Computed values

GFN1-xTB (tight binding) run on TaSi3Ge4 (#215) finished: frequency of the lowest Γ-point optical mode (negative values denote imaginary frequencies) = 42.79 cm^-1